Computed values

With DFT-PBE, we obtain for the (11-20) surface of LaLuO3 (P3m1) (5.6 Å film) an ionization energy of 4.1 eV.
Calculations on the wurtzite carborundum(10$\bar{1}$0) surface (H-terminated 10.7 Å slab) with DFT-PBEsol yield an E$_{vac}$ − E$_{CBM}$ of 2.4 eV.
With DFT-PBEsol, we obtain for intermetallic CuNi (P4/mmm, tetragonal) a magnetic moment per atom of 0.3 μB per atom.
Calculations on a substitutional S impurity at the F site (S$_{\mathrm{F}}$) (site 4 of 4) in gallium aluminum fluoride GaAl$_{2}$F$_{9}$ (Cmmm, orthorhombic) (1/18 substitution) with DFT-r2SCAN yield a unit-cell edge length a of 5.330 angstrom, a lattice constant b of 15.81 angstrom, a c lattice constant of 3.661 angstrom, a mean dopant–neighbour distance over the 2 closest atoms of 2.207 angstrom and an atomic volume change ΔΩ/Ω$_{0}$ of 5.122 %.
Calculations on the intermetallic CoCu(100) surface (C2/m, monoclinic) (film thickness 4.0 Å) with DFT-PBEsol yield a ⟨d$_{NN}$⟩ of 2.369 angstrom, a separation of the film's two opposite outermost atomic planes of 2.120 angstrom and a min. internuclear distance of 2.291 angstrom.
Calculations on CdZn$_{3}$S$_{2}$Se$_{2}$ (P3m1, trigonal) with MACE-MPA-0+D3(BJ) (machine-learned potential) yield a compression modulus of 63 GPa.
Calculations on neutral antisite P on the Ga sublattice (P$_{\mathrm{Ga}}$) in gallium aluminum phosphide GaAlP$_{2}$ (P3m1, trigonal) (36-atom simulation cell, with respect to the elemental phases) with WC (remark: doubtful: it includes the strain energy of another functional's geometry) yield a defect formation energy of 2.4 eV.
Calculations on a substitutional Se impurity at the N site (Se$_{\mathrm{N}}$) in aluminium nitride (F$\bar{4}$3m, cubic) (1/27 substitution) with DFT-PBE (remark: doubtful: it includes the strain energy of another functional's geometry) yield a ΔE$_{sub}$ of 4.9 eV.
With DFT-PBE, we obtain for SrPbZrHfO$_{6}$ (I$\bar{4}$, tetragonal) (remark: doubtful) an orientationally averaged effective hole mass (harmonic average) of 1.460 m_0.
Calculations on a free-standing 2D crystal of BiSbOS$_{2}$ with SevenNet-l3i5 (machine-learned potential) yield an enthalpy of mixing from the two-dimensional end members Sb$_{2}$OS$_{2}$ and Bi$_{2}$OS$_{2}$ of the same structure type of -1.283 meV per atom.
With DFT-PBEsol, we obtain for a neutral Al vacancy in AlBNAs (P1) (36-atom cell, from the pure elements) a defect formation energy of -0.4 eV.
With DFT-PBEsol, we obtain for ZnAuGe2 (Pmn21) a density of electronic states g(E) within roughly 0.2 eV on either side of the Fermi level of 0.405 states/eV per atom.
With PET-OMat-S (machine-learned potential), we obtain for Y$_{4}$Sb$_{2}$S$_{3}$ (P$\bar{6}$m2, hexagonal) an average volume per atom of 28 Å^3/atom.
Calculations on a substitutional Br impurity at the Te site (Br$_{\mathrm{Te}}$) (site 2 of 3) in indium gallium telluride In$_{4}$GaTe$_{5}$ (R$\bar{3}$m, rhombohedral) (with 6.67% bromine) with PW91 yield a density of electronic states g(E) within roughly 0.4 eV on either side of the Fermi level of 0.462 states/eV per atom.
With DFT-PBE, we obtain for a neutral vacant Li site (Va$_{\mathrm{Li}}$) in lithium aluminum disulfide (P3m1, trigonal) (36-atom simulation cell, with respect to the elemental phases) a defect formation energy of 3.2 eV.
With vdW-DF-cx, we obtain for the intermetallic Au$_{2}$CuSn$_{3}$(10$\bar{1}$0) surface (P$\bar{3}$m1, trigonal) (film thickness 3.7 Å) (remark: doubtful: it includes the strain energy of another functional's geometry) a γ$_{surf}$ of 0.9 J m⁻².